Calculated properties

gallium nitride–amorphous P0.8Al0.2O1.67N0.42 interface / r2SCAN (remark: a learned potential made the glass) / insulator density: 2.141 g cm⁻³ / gate dielectric optical permittivity ε_opt: 2.234
P-4m2 HgCdTe2(112) [zincblende (110)] on R-3m RbSmSe2(10-14) / r2SCAN+rVV10 / ideal work of separation (W_sep): 0.39 J m⁻² / minimum interfacial distance: 2.69 Å / interfacial dipole: 0.84 eV
crystalline Cr on amorphous Al2O3 with 4.5 O/nm² between them / r2SCAN (remark: a learned potential made the glass) / work function of the separated electrode: 5.142 eV / work of adhesion Wad for rigid separation: 2.144 J m⁻²
δ-MoN-structured molybdenum mononitride (0001)/ruthenium aluminide (110) interface / r2SCAN+rVV10 (remark: this method failed its lab check) / separation work: 3.42 J m⁻² / W_adh (upper limit 2 × metal surface energy): 3.42 J m⁻² / wetting angle: 75 °
CrB-structured vanadium monoboride (111)/gold(001) interface / r2SCAN+rVV10 / separation work: 3.00 J m⁻² / W_adh (upper limit 2 × metal surface energy): 2.79 J m⁻² / wetting angle: 0 ° / interlayer distance at the interface: 1.78 Å
Ga2AsP(001) [P-4m2] [zincblende (100)] with a copper antimony disulfide (001) [Pnma] overlayer / r2SCAN+rVV10 / ideal work of separation (W_sep): 0.87 J m⁻² / minimum interfacial distance: 2.23 Å / interfacial dipole: -0.24 eV
calcium dialuminate (100) [C2/c]/nickel fluoride (101) [P42/mnm] interface / r2SCAN+rVV10 with HSE06 band edges / VBM of the film relative to the substrate: 0.37 eV / CBM of the film relative to the substrate: 0.26 eV
Pm-3m CsCl(110) on P63/mmc MoS2(0001) / r2SCAN+rVV10 with HSE06 band edges / VBM of the film relative to the substrate: -1.08 eV / CBM of the film relative to the substrate: 4.06 eV